Simulation summary

According to optB88-vdW, Mo substituting for Nb in Ba2AlNbO6 [Fm-3m] (1 in 4) has a total spin moment m_s of the cell of 1 μB and a maximum site-projected spin moment of 0.686 μB.